{"formula": "a single Fe adatom at a B step (with a triangular microfacet) of Rh(111)", "xc": "GGA-PBEsol", "remark": "the same calculation in r2SCAN+rVV10 missed its lab check on barriers", "terrace hopping barrier, upper terrace [eV]": 0.212, "diffusion barrier for hopping along the lower step edge [eV]": 0.463, "barrier for adatom descent by rolling over the step edge, from the upper-edge site [eV]": 0.696, "ΔEES for the hopping mechanism, ETS(descent) − ETS(terrace) [eV]": 0.563, "Ea for step descent by exchange (initial state at the upper step edge) [eV]": 0.400, "EES (exchange), descent saddle relative to terrace saddle [eV]": 0.267}